Formula & Symmetry & System & Functional & Result \\
\hline
A15 Nb3Os & Pm-3n & - & DFT-r2SCAN & energy released on H2 uptake 0.49 eV per molecule; first-step H2 uptake by mass 0.86 % \\
Ca2CuSnGeAs & R3m & species: H2 H2O O2 & DFT-r2SCAN & energy released on H2 uptake 0.67 eV per molecule; first-step H2 uptake by mass 0.07 %; energy released on H2O uptake 2.77 eV per molecule; first-step H2O uptake by mass 1.3 %; energy released on O2 uptake 10.03 eV per molecule; first-step O2 uptake by mass 1.3 % \\